First-principles data

- thallium orthosilicate (I41/a): HSE06 under pressure (with r²SCAN's cells and pressures) least direct HSE06 gap's slope with the logarithm of the volume 6.55 eV